{"formula": "La2Ni2SnSiAs2", "sg": "P4mm", "case": "-1% biaxial strain in the (001) plane", "xc": "PET-MAD-S 1.6 (machine-learned potential)", "volume per atom [A^3/atom]": 21.0}
{"formula": "Zr4Pt4SnGeSi2", "sg": "Pm", "case": "+2.4% uniaxial strain along [001]", "xc": "HSE06", "first-shell Ge bond distance (max.) [Å]": 2.765, "average strain perpendicular to the loading direction [%]": -0.684}
{"formula": "Hf3CoBi", "sg": "P2_1/m, #11", "xc": "SG4", "DOS within ~0.2 eV of EF [states/eV per atom]": 0.769}
{"formula": "CH4", "sg": "I-43m, #217", "case": "P = 0.5 GPa", "xc": "HSE06+D3", "remark": "doubtful: two programs disagree under rVV10", "reciprocal of the direction-averaged inverse hole effective mass [m_0]": 1.774}
{"formula": "MgPbSSe", "sg": "P-6m2, #187", "xc": "PET-MAD-S 1.6+D3(BJ) (machine-learned potential)", "volume per atom [A^3/atom]": 23.2}
{"formula": "K2MgIBr3", "sg": "Immm, #71", "case": "P = 1.5 GPa", "xc": "PBEsol", "absorption edge at α = 10 μm⁻¹ [eV]": 4.824, "optical reflectivity at a wavelength of 589 nm [%]": 10.10, "index of refraction at 589 nm": 1.931, "extinction coefficient k at 589 nm": 0.000, "index of refraction at 193 nm": 2.619, "extinction coefficient k at 193 nm": 0.947}
{"formula": "HoLa2O4Cl", "sg": "P4/mmm", "xc": "PBEsol", "formation energy [eV per atom]": -3.26}
{"formula": "WPSe5", "sg": "C2/c, #15", "xc": "r2SCAN", "volume per atom [A^3/atom]": 25.3}
{"formula": "Zr4V5", "sg": "I4/mmm, #139", "xc": "r2SCAN+D3(BJ)", "DOS within ~0.2 eV of EF [states/eV per atom]": 1.128, "spin polarization ratio near the Fermi energy [%]": -25.91, "largest on-site spin moment [μ_B]": 2.042}
{"formula": "InGaAl5P7", "sg": "R3m, #160", "case": "+2% biaxial strain parallel to (0001)", "xc": "r2SCAN", "reciprocal of the direction-averaged inverse hole effective mass [m_0]": 0.415, "strain energy [meV atom⁻¹]": 9.779, "average in-plane stress (tensile positive) [GPa]": 3.588}
{"formula": "RbZn4As3", "sg": "P4/mmm", "case": "+1% biaxial strain in the (001) plane, other dimensions held", "xc": "MACE-MPA-0 (machine-learned potential)", "remark": "without LO-TO splitting", "highest phonon wavenumber at q = 0 (without LO–TO splitting) [cm⁻¹]": 204}
{"formula": "NiSb2Se6", "sg": "C2/m, #12", "xc": "r2SCAN+rVV10", "volume per atom [A^3/atom]": 23.7}